First-principles data

Compound  Case  Functional  Remark  Binding energy of S relative to a free S atom (positive if bound), charge state 0 before and after binding [eV]
model 2 of the a-SiO2/a-InGaZnO4 interface with a nearby O vacancy and added S  depth in a-InGaZnO4 = 2.3 Å, relative to interface 1  r2SCAN meta-GGA  one site in one model; includes a wider rearrangement of the stack; not checked against measurements  4.84